In₂SiTe (space group I-42d, tetragonal) by r2SCAN -> K0 46 GPa
half-Heusler FeSbV by r2SCAN -> K0 66 GPa